With r2SCAN+rVV10, we obtain for monoclinic Cs3LaAc2Te6 (space group C2/m) an electron effective mass of 0.52 m₀. With r²SCAN, we obtain for rhombohedral Mg2Cr3VS8 (space group R-3m) an electron effective mass of 2.10 m₀. With r2SCAN+U, we obtain for orthorhombic Al4VO7 (space group Cmcm) an electron effective mass of 0.48 m₀. With r²SCAN, we obtain for RaMg2(AsO4)2 (space group R-3) an electron effective mass of 0.43 m₀. With r2SCAN+rVV10, we obtain for triclinic Fe(C4H4N8)(SCN)2·2H2O (space group P-1) an electron effective mass of 6.10 m₀. Calculations on monoclinic La3ScS6 (space group P21/m) with r2SCAN+rVV10 yield an electron effective mass of 0.83 m₀. With r2SCAN+rVV10, we obtain for tetragonal Pb2RuO5 (space group I4mm) an electron effective mass of 4.70 m₀. With r2SCAN+rVV10, we obtain for monoclinic C14H20BN (space group P21/m) an electron effective mass of 12.00 m₀. Calculations on monoclinic Mg2MnSbO6 (space group P21/m) with r2SCAN+U yield an electron effective mass of 2.00 m₀. Calculations on orthorhombic MnTiSb2O8 (space group Cmmm) with r2SCAN+U yield an electron effective mass of 0.56 m₀. With r2SCAN+rVV10, we obtain for orthorhombic C2H7NaO4S2 (space group Pna21) an electron effective mass of 0.95 m₀. With r²SCAN, we obtain for orthorhombic CaPdPt2O6 (space group Cmmm) an electron effective mass of 2.50 m₀. With r2SCAN+U, we obtain for monoclinic La2MnFeO6 (space group C2/m) an electron effective mass of 2.00 m₀. With r2SCAN+U, we obtain for monoclinic Cd2MnNbO6 (space group C2/m) an electron effective mass of 0.95 m₀. Calculations on monoclinic In3TeCl7 (space group Cm) with r2SCAN+rVV10 yield an electron effective mass of 0.45 m₀. With r2SCAN+rVV10, we obtain for rhombohedral LaHIBr (space group R3m) an electron effective mass of 2.20 m₀. With r2SCAN+U, we obtain for tetragonal MnGaNbO6 (space group P42nm) an electron effective mass of 1.00 m₀. Calculations on orthorhombic FrCeCdSe3 (space group Cmcm) with r2SCAN+rVV10 yield an electron effective mass of 23.00 m₀. Calculations on orthorhombic RbK2CaI5 (space group Immm) with r2SCAN+rVV10 yield an electron effective mass of 0.40 m₀. With r2SCAN+U, we obtain for trigonal TlNiAlF6 (space group P312) an electron effective mass of 7.10 m₀. Calculations on SiCCl3F3 (space group C2/m) with r2SCAN+rVV10 yield an electron effective mass of 2.40 m₀. Calculations on MgMn4O8 (space group R-3m) with r2SCAN+U yield an electron effective mass of 3.70 m₀. With r²SCAN, we obtain for tetragonal MgAl2GeN4 (space group I-42m) an electron effective mass of 0.34 m₀. With r2SCAN+rVV10, we obtain for monoclinic Ho2NBrCl2 (space group C2/m) an electron effective mass of 1.10 m₀. With r2SCAN+U, we obtain for Ba8FeNb6O24 (space group C2/m) an electron effective mass of 2.00 m₀. With r2SCAN+rVV10, we obtain for triclinic C8H14Cl2N2O2Pd (space group P-1) an electron effective mass of 18.00 m₀. Calculations on triclinic MgMn5Ti(PO4)6 (space group P1) with r2SCAN+U yield an electron effective mass of 3.70 m₀. Calculations on perovskite CaMnO3 (space group Pnma) with r2SCAN+U yield an electron effective mass of 0.61 m₀. With r2SCAN+rVV10, we obtain for triclinic C17H14N4OS (space group P-1) an electron effective mass of 3.80 m₀. Calculations on Na3Sr2WO6 (space group C2/m) with r2SCAN+U yield an electron effective mass of 4.20 m₀. Calculations on Rb2Mn(SO4)2·6H2O (space group P21/c) with r2SCAN+U yield an electron effective mass of 0.52 m₀. With r²SCAN, we obtain for triclinic Sr5Ru2N7 (space group P-1) an electron effective mass of 3.80 m₀.